According to HSE06 on r²SCAN+rVV10 geometries, the MoSSe/MoSe2 van der Waals bilayer (AbA BcB, upper layer ordered Se-Mo-S from the interface) (stacking notation starts at the bottom, capitals mark anions, common in-plane lattice imposed on the layers) (remark: not checked against measurements) has a theoretical Eg of 1.70 eV. According to DFT (LDA), polar orthorhombic (Pca21) HfO2 with Er on 12.5% of the cation sites and compensating vacancies on 3.12% of the O sites (stress-free, one quasi-random Hf28Er4O62 cell, uniform polarization reversal through the tetragonal structure) (remark: the same calculation in r2SCAN+rVV10 missed its lab check; real films switch at far lower fields) has an intrinsic switching field from the maximum slope of the energy path, forward of 7.9 MV/cm and an ideal coercive field from the steepest point of the switching energy profile, backward of 5.6 MV/cm. At the a collision-limit estimate on PBE0-D3(BJ) level, the gas-phase reaction B(SiCl3)Cl2 → BCl2 + SiCl3 (remark: not checked against measurements) shows a log10 of an upper bound on the high-pressure rate constant in s⁻¹ at 200 °C of -20.0, a log10 of an upper bound on the high-pressure rate constant in s⁻¹ at 300 °C of -13.2 and a log10 of an upper bound on the high-pressure rate constant in s⁻¹ at 400 °C of -8.5. According to DD-PBE0, F on O's site in amorphous In-Ga-Zn oxide (In:Ga:Zn = 3:2:1) (at an O site originally bonded to Ga at 1.86 Å, Ga at 1.95 Å, In at 2.15 Å) (remark: a learned potential made the glass; not checked against measurements; one site in one model; includes a lasting rearrangement of the glass) has a (−1/+1) thermodynamic transition level below the conduction band edge of -0.59 eV. At the HSE06 (relaxed in HSE06) level, the N-for-O substitution in amorphous Ga-Zn oxide with 5 Ga to every 1 Zn (O site, originally CN = 3 with r(O–Ga) = 1.87, 1.93, 1.95 Å, EC − EF = 0, w.r.t. ½N2 and ½O2) (remark: a learned potential made the glass; not checked against measurements, and a related check on crystals missed; one site in one model) shows a formation energy of the defect in the +1 charge state of 6.12 eV, a formation energy of the defect in the 0 charge state of 4.71 eV and a formation energy of the defect in the -1 charge state of 3.26 eV. At the HISS level, a carbon–silicon divacancy (VC–VSi) in 4H-silicon carbide in P6_3mc, hexagonal (quasi-cubic (k) C and Si sites, total magnetic moment 1 μ_B for q = -1 and 0 μ_B for q = -2, metastable configuration for q = -2) (remark: such values missed their lab check) shows a reorganisation energy λ for q = -1, starting at the q = -2 equilibrium geometry of 0.43 eV, a HR factor, q = -1, starting at the q = -2 geometry of 5.9, an accepting-mode phonon energy ħΩ for charge state -1, along the -1/-2 configuration coordinate of 66 meV, a reorganisation energy λ for q = -2, starting at the q = -1 equilibrium geometry of 0.44 eV, a HR factor, q = -2, starting at the q = -1 geometry of 5.9 and an accepting-mode phonon energy ħΩ for charge state -2, along the -1/-2 configuration coordinate of 69 meV. According to r²SCAN on r²SCAN+rVV10 geometries, a substrate-free Hf0.5Zr0.5O2 film 5 cation layers thick, cut parallel to the (-111) plane of the monoclinic P21/c crystal (interleaved Hf and Zr planes, top and bottom surfaces each with 2 H2O adsorbed per 44 Å² cell) (remark: not checked against measurements; sensitive to the arrangement of H) has an absolute vacuum-level difference between the two surfaces of 0.05 eV. According to ωB97M-V/SMD//B3LYP-D4, the aqueous oxidation of the Si-Si bond of SiH2(SiH3)-SiH3 (a cluster model of silicon) by H2O2 with H3O⁺ (extra explicit H2O: 3, etchant: 1 M and preassociated, oxidation: single-step) (remark: this method missed its lab check; the change with temperature is unreliable; probably too high, as this functional overestimates saddles with a long O-O bond) has a Gibbs free energy of activation ΔG‡ at 80 °C for the greatest climb from the reactants or any previously reached minimum of 149.2 kJ mol⁻¹ and a log10 of the Eyring rate constant per bond (s⁻¹) at 80 °C and 1 M preassociated etchant of -9.2. According to RPBE, Os on Ag(100) in pseudomorphic registry (remark: the same calculation in r2SCAN+rVV10 missed its lab check on wetting) has a film growth energy per atom for ML 1 with unstrained bulk metal as the reference (negative sign = wetting) of 3.16 eV, a formation energy per atom of monolayer 2 relative to the unstrained bulk metal of -0.76 eV, a formation energy per atom of monolayer 3 relative to the unstrained bulk metal of 1.20 eV, a surface energy change Δγ at 1 ML, with the film metal referenced to its bulk of 5.72 J m-2, a −E_ads per atom for the first monolayer, relative to free atoms (positive = bound) of 4.43 eV and an overlayer-to-subsurface energy difference per atom, E_sub − E_surf, for the first ML capped by one substrate layer of -0.80 eV. According to optB88-vdW//r²SCAN+rVV10, an inhibitor layer of butanethiol (bound by BuSH → C4H9S* + ½ H2) on bare TiN(100) surface (1.78 nm² supercell) (remark: r2SCAN+rVV10 missed its lab check on layers' densities and losses) has a ΔE per molecule added, θ = 0 → 0.6 nm⁻² of -1.49 eV, a ΔE per molecule added, θ = 0.6 → 1.1 nm⁻² of -1.61 eV, a ΔE per molecule added, θ = 1.1 → 1.7 nm⁻² of -1.62 eV, a ΔE per molecule added, θ = 1.7 → 2.2 nm⁻² of -1.82 eV, a ΔE per molecule added, θ = 2.2 → 3.4 nm⁻² of -1.52 eV and a ΔE per molecule added, θ = 3.4 → 3.9 nm⁻² of -1.15 eV. At the PBE0-D3(BJ)//ωB97X-D3(BJ) level, dissociative ionization of gaseous IrOF2 into IrF2 + O⁺ + 2 e⁻ by electron impact (remark: not checked against measurements; includes a large, rough spin-orbit shift) shows a thermochemical threshold at 0 K of 17.94 eV. According to DFT-HSE06, a regular O atom near the interface of amorphous Al2O3 on ZnO(11-20) (2.1 Å into the amorphous Al2O3 from interface 1, total charge +1, reaction: O-H → H on another O, sought towards the channel's middle) (remark: one path at one site in one model; the bonds that change differ from those named; not checked against measurements) has a forward energy barrier of 1.58 eV, a reverse barrier of 1.70 eV and a ΔE_rxn of -0.13 eV.